DFT results

formula  space group  method  electronic DOS in a window of about ±0.2 eV centered on the Fermi energy [states/eV per atom]
Tl2Pd  I4/mcm  HSEsol+SOC  0.356